DFT results

At the DFT (r2SCAN) level, SrNiZr2N4 [No. 63] shows a Sr 4d partial density of states at the Fermi level per eV per Sr atom of 0.034, a Ni 3d partial density of states at the Fermi level per eV per Ni atom of 0.50, a Zr 4d partial density of states at the Fermi level per eV per Zr atom of 0.056 and a N 2p partial density of states at the Fermi level per eV per N atom of 0.098.